Calculated properties

compound  space group  system  theory  volume [Å³ per atom]
tetragonal Co$_{2}$IrNi$_{3}$Ga$_{2}$  P$\bar{4}$m2, No. 115  -  BEEF-vdW  12
orthorhombic ZrIrCo  Imma, No. 74  (010) biaxial strain, ε = -0.5%  PET-OMat-S (machine-learned potential)  15